Computed values

## tetragonal zirconium(IV) silicate (space group I-4m2), (100)-oriented surface, film 5.6 angstroms in thickness
PBEsol results
surface energy per unit area: 0.74 J m-2

## tetragonal Na4OBr2 (space group I4/mmm), (001)-oriented surface, film 14.5 angstroms in thickness
LDA results
mean nearest-neighbour distance: 2.425 angstrom
film thickness measured between the outermost atomic centers: 11.73 angstrom
shortest interatomic distance d_min: 2.197 angstrom

## hexagonal manganese bismuthide (space group P63/mmc), (11-20)-oriented surface, film 6.3 angstroms in thickness
WC results
E_vac − E_F: 4.06 eV

## Cd4HgS5 (space group R3m)
Stillinger-Weber (force field) results
bulk modulus K: 62 GPa

## ordered Mg0.25Cd0.75, (111) surface slab, approximately 10 Å thick, with In on the outermost Cd sites
PBEsol results
remark: doubtful
E_vac − E_F: 3.92 eV

## In3AlGa2N6 (space group P31m), (10-10) surface, 5.1 Å film
HSE06@PBE results
calculated min. direct gap: 1.571 eV

## monoclinic AgCu4Al5 (space group C2/m), neutral V_Cu (12-fold site), supercell size: 30 atoms
PBE results
density of states within about 0.4 eV of the Fermi energy: 0.224 states/eV per atom

## monoclinic Hf2CN (space group C2/m), neutral V_Hf (site 2 of 3), supercell size: 24 atoms
r2SCAN results
density of states within about 0.4 eV of the Fermi energy: 0.269 states/eV per atom

## orthorhombic ordered PbTe0.5Se0.5 (space group Pmc21), (110)-oriented surface, film 6.4 angstroms in thickness
PBEsol results
ionization potential (IP): 4.44 eV

## rhombohedral NiAlO3 (space group R-3)
PET-OMat-S (machine-learned potential) results
atomic volume: 9.3 Å3/atom

## monoclinic HfZrSn2S8 (space group Pm), two-dimensional structure, thickness of 2 layers
HSE06@PBE results
calculated min. direct gap: 2.575 eV

## orthorhombic ordered AlP0.75Sb0.25 (space group Pmm2)
PBE results
remark: doubtful
relative permittivity ε_r (electronic contribution, averaged over directions): 9.329

## rutile TiO2 (space group P42/mnm)
SevenNet-l3i5 (machine-learned potential) results
formation enthalpy: -3.02 eV/atom
measured: formation enthalpy = -218 kcal/mol (rutile, 298 K)

## ferroelectric orthorhombic zirconium(IV) oxide, (010)-oriented surface, film 5.1 angstroms in thickness
PBEsol results
ionization potential (IP): 7.25 eV

## cubic PbSi3Ge4 (space group P-43m)
PET-MAD-S 1.6 (machine-learned potential) results
highest phonon frequency at q = 0 for the cell used in the calculation: 380.4 cm^-1
ΔE_mix vs. F-43m SiGe and F-43m PbGe: 62.49 meV/atom

## wurtzite InN (space group P63mc), (11-20) surface, 7.1 Å film
PBEsol results
calculated min. direct gap: 0.645 eV
measured: bulk InN (P63mc): band gap = 0.7 eV (300 K, direct)

## orthorhombic CaPbSnHfO6 (space group Pmm2)
PBEsol results
atomic volume: 13.7 Å3/atom

## nickel monotelluride, (10-10) surface slab, ≈10-Å-thick layer
LDA results
E_vac − E_F: 4.87 eV

## orthorhombic ditantalum pentoxide (space group Cmmm), (010)-oriented surface, film 13.0 angstroms in thickness
PBEsol results
surface energy per unit area: 0.74 J m-2

## hexagonal Na2LiSbO4 (space group P-6m2)
PBEsol results
atomic volume: 13.1 Å3/atom

## 1:2 ordered perovskite barium magnesium niobium oxide, neutral V_Ba (site 1 of 2), supercell size: 30 atoms
LDA results
calculated largest energy gap near the Fermi level: 2.444 eV
calculated energy gap between occupied and unoccupied states: 0.000 eV

## orthorhombic ordered In0.5Ga0.5Sb (space group Pmn21), (100)-oriented surface, film 6.7 angstroms in thickness
PBEsol results
surface energy per unit area: 0.43 J m-2

## monoclinic Hg2Zr2P3Cl3 (space group C2/m)
PBE+D3(BJ) results
mean interatomic distance between mercury and its 5 nearest neighbouring atoms: 2.722 angstrom

## Ga3NAs2 (space group I-4m2), (100) surface, 3.8 Å film
RPBE results
electron affinity: 4.14 eV

## monoclinic NiPt3GeSi3 (space group Pm)
revTPSS results
remark: doubtful: it includes the strain energy of another functional's geometry
ΔE_mix vs. Pm Pt4GeSi3 and Pm Ni4GeSi3: 5.286 meV/atom

## rhombohedral ordered AlAs0.5Sb0.5 (space group R3m), (11-20)-oriented surface, film 4.2 angstroms in thickness
PBEsol results
remark: doubtful: it includes the strain energy of another functional's geometry
surface energy per unit area: 0.56 J m-2

## monoclinic NbAsP (space group C2/m), (100)-oriented surface, film 8.0 angstroms in thickness
PBEsol results
E_vac − E_F: 4.78 eV

## tetragonal Ti2NbN3 (space group I4/mmm), (110)-oriented surface, film 8.6 angstroms in thickness
PBEsol results
surface energy per unit area: 1.42 J m-2

## HfZr3O8 (space group I-42m)
r2SCAN results
remark: doubtful
mean interatomic distance between zirconium and its 4 nearest neighbouring atoms: 2.078 angstrom

## 3R-CuRhO2, neutral V_Cu, +3% biaxial strain in the (0001) plane, 28-atom supercell
PBE results
largest atomic spin magnetic moment: 0.104 μ_B

## tetragonal MnGaGe (space group P4/nmm), (001)-oriented surface, film 17.6 angstroms in thickness
PBEsol results
density of states within about 0.2 eV of the Fermi energy: 0.544 states/eV per atom
spin polarization near E_F: 8.76 %
largest atomic spin magnetic moment: 2.285 μ_B

## Al3BAs4 (space group P3m1), O substituting for As (site 4 of 4), 1 in 16
PBEsol results
length of lattice vector a: 3.787 angstrom
unit cell dimension c: 12.65 angstrom
average distance from the impurity site to the 4 nearest atoms: 2.049 angstrom
relative change in mean atomic volume: -4.358 %